Calculated properties

compound, space group, case, lab value, method, remark, average electron effective mass [m₀]
sodium lithium indium selenide NaLiIn2Se4, C2221, -, -, PBEsol, -, 0.23
Sn4SSeTe2, Pm, -, -, r²SCAN, -, 0.21
B3NP2, P3m1, -, -, WC, -, 0.41
NaLiI6O16, P-4, P = 5 GPa, -, PBE, doubtful, 0.67
CsRbPbCl6, F-43m, -, -, LDA, -, 0.29
cadmium zinc telluride CdZn3Te4, Cm, "-2.25% biaxial strain in (001), no Poisson relaxation", -, RPBE, -, 0.08
SnGe3HfSiN8, Pm, -0.75% axial strain in the [100] direction, -, PBE, -, 0.27
scandium gallium aluminum nitride Sc3Ga2AlN6, Cm, P = 12 GPa, -, r²SCAN+D3(BJ), -, 0.71
sodium metathioborate, P21/c, biaxially strained by +0.75% in the (001) plane, -, PBEsol, doubtful, 1.00
CsCNS, Pnma, biaxially strained by +1% in the (001) plane, -, r²SCAN, -, 0.85
lead titanium tin oxide Pb2TiSnO6, Pmm2, -, -, PBE, -, 0.36
InSb3S6, R3m, -, -, PBE+D3(BJ), -, 0.23
scheelite-type silver perrhenate, -, -, -, PBEsol, -, 0.94
In3GaP4, Cm, "+1.5% biaxial strain in the (001) plane, other dimensions held", -, r²SCAN, -, 0.07
cadmium metagermanate, R-3c, biaxially strained by -2% in the (0001) plane, -, PBEsol, -, 0.19
calcium-ferrite-type CaCo2O4, -, -1% axial strain in the [100] direction, -, r²SCAN, -, 1.83
magnesium zinc selenide MgZnSe2, Cm, +2.4% axial strain in the [001] direction, -, LDA, -, 0.13
KLaHfTiO6, F-43m, P = 12 GPa, -, r²SCAN, doubtful, 0.62
indium gallium nitride InGa2N3, P3m1, -, -, PW91, doubtful: the differences between the cells may be largely numerical noise or rounding, 0.09
AsTaO4, Cmmm, -, -, PBEsol, -, 0.32
tungsten molybdenum oxide WMoO6, Amm2, -1.5% axial strain in the [010] direction, -, r²SCAN, -, 0.44
lead strontium tin oxide PbSrSn2O6, P4/mmm, -, -, r²SCAN, -, 0.26
Li6PAs, P-6m2, biaxially strained by +3% in the (10-10) plane, -, PBEsol, -, 0.30
zincblende indium(III) phosphide, F-43m, biaxially strained by +2% in the (001) plane, unstrained InP (F-43m): electron mass 0.077 m_e (at Γ), PBE, doubtful: the gap is so narrow that the bands may be inverted, 0.03
wurtzite silicon carbide, -, "-2.25% [11-20] uniaxial strain, lateral dimensions fixed", unstrained SiC (phase not stated): electron mass 0.6 m_e, rev-vdW-DF2, -, 0.35
Hg6Se3TeS2, P2, -, -, PBEsol, -, 0.30
Sn3SSe5, R3, biaxially strained by +0.75% in the (0001) plane, -, LAK, -, 0.31
tantalum(V) oxide, Cm, +3% axial strain in the [001] direction, -, PBEsol, -, 2.34
Ga4TeSeS2, -, "2D sheet, isotropic in-plane strain of +2%", -, PBEsol+D3(BJ), -, 0.19
rhombohedral YOF, R-3m, +1.2% biaxial strain in the (0001) plane, -, PBEsol, -, 1.33
scandium indium nitride Sc2InN3, P-3m1, P = 1.5 GPa, -, PBE, -, 0.52
ZrSiC2, P63mc, -, -, r²SCAN, -, 0.50